DFT results

At the HSE06@PBE level, ferroelectric sodium nitrite shows a calculated largest energy gap near the Fermi level of 4.391 eV and a calculated highest occupied to lowest unoccupied eigenvalue gap of 4.391 eV. Experimentally, it has an optical gap of 3.14 eV (293 K). According to rev-vdW-DF2, neutral Cu in an interstitial position (Cu(i)) in WSeTe in Cm, No. 8 (24-atom simulation cell) has a calculated largest energy gap near the Fermi level of 0.233 eV and a calculated highest occupied to lowest unoccupied eigenvalue gap of 0.000 eV. According to DFT (PBE), an In substitutional on Cd (In(Cd)) (site 2 of 2) in Mg2Cd2ZnHgTe6 in C2, No. 5 (25% In doping) has a calculated largest energy gap near the Fermi level of 0.670 eV and a calculated highest occupied to lowest unoccupied eigenvalue gap of 0.000 eV. According to DFT (PBE), a neutral P monovacancy (V(P)) in CaZnPI in R3m, No. 160 (28-atom simulation cell) (remark: doubtful) has a calculated largest energy gap near the Fermi level of 1.023 eV. According to HSE06@PBE, SiGe2N4 in P21/m, No. 11 has a calculated largest energy gap near the Fermi level of 4.255 eV and a calculated highest occupied to lowest unoccupied eigenvalue gap of 4.255 eV. According to DFT (PBE), K2ClBr in R-3m, No. 166 has a calculated largest energy gap near the Fermi level of 4.660 eV and a calculated highest occupied to lowest unoccupied eigenvalue gap of 4.660 eV. At the hybrid DFT (HSE06) level, Ga substituting for Ge in α-cristobalite GeO2 in P41212 (25% Ga) shows a calculated largest energy gap near the Fermi level of 4.202 eV, a calculated highest occupied to lowest unoccupied eigenvalue gap of 0.000 eV, a net spin magnetization integrated over the cell of 1 Bohr magnetons and a largest atomic spin magnetic moment of 0.243 Bohr magnetons. Measurements on undoped GeO2 (rutile, P42/mnm) find a band gap of 4.68 eV. According to DFT (PBE), Te substituting for Sb in Ga2Al2P3Sb in R3m (1 in 4) has a calculated largest energy gap near the Fermi level of 0.440 eV and a calculated highest occupied to lowest unoccupied eigenvalue gap of 0.000 eV. At the PBE0@PBE level, InGa2AlO6 in Cm, No. 8 shows a calculated largest energy gap near the Fermi level of 4.255 eV and a calculated highest occupied to lowest unoccupied eigenvalue gap of 4.255 eV. According to AM05, a neutral native N interstitial (N(i)) in orthorhombic NaH2N (32-atom simulation cell) has a calculated largest energy gap near the Fermi level of 1.035 eV and a calculated highest occupied to lowest unoccupied eigenvalue gap of 1.035 eV. According to DFT (PBEsol), a neutral native Si interstitial (Si(i)) in HfPtSi in F-43m, No. 216 (24-atom simulation cell) (remark: doubtful: the k-points may have missed a band edge, or a crossing of bands) has a calculated largest energy gap near the Fermi level of 0.318 eV. According to PBE0@PBE, C substituting for N (site 2 of 4) in AlB5N6 in R3 (1 in 24) has a calculated largest energy gap near the Fermi level of 4.511 eV, a calculated highest occupied to lowest unoccupied eigenvalue gap of 2.125 eV, a net spin magnetization integrated over the cell of 1 Bohr magnetons and a largest atomic spin magnetic moment of 0.191 Bohr magnetons.